We ran DFT-r2SCAN on Al_i in rhombohedral Ba4HfO6 in R-3c, rhombohedral and found that its binding energy of one added Al atom is -2.49 eV, its voltage for one added Al atom is -0.83 V, its volume that one added Al atom takes up is 33.1 Å³ and its change of the cell's net moment with one Al atom added is 1 μB.
When Al_i in tetragonal BeHg4Se5 in I-4, tetragonal is calculated with r2SCAN+rVV10 (remark: with one Hg atom pushed out of its site, may include the filling of a band, with the framework broken), the binding energy of one added Al atom is -0.55 eV.
We ran DFT-r2SCAN on Al_i in rutile (O2Ti) (remark: may include the filling of a band) and found that its binding energy of one added Al atom is 1.81 eV and its voltage for one added Al atom is 0.60 V.
When Al_i in orthorhombic Ag5Mg2Sn in Pbam, orthorhombic is calculated with DFT-r2SCAN (remark: with the framework broken), the binding energy of one added Al atom is -1.42 eV.
We ran DFT-r2SCAN on interstitial Al in Co5Ga in C2/m (remark: with one Co atom pushed out of its site, with the framework broken) and found that its binding energy of one added Al atom is -2.94 eV.
We ran DFT-r2SCAN on interstitial Al in Ba3Zr2O7 in I4/mmm (remark: may include the filling of a band) and found that its binding energy of one added Al atom is -5.00 eV and its voltage for one added Al atom is -1.67 V.
We ran DFT-r2SCAN on interstitial Al in gamma-Ca2SiO4 in Pnma (remark: may include the filling of a band) and found that its binding energy of one added Al atom is -4.78 eV and its voltage for one added Al atom is -1.59 V.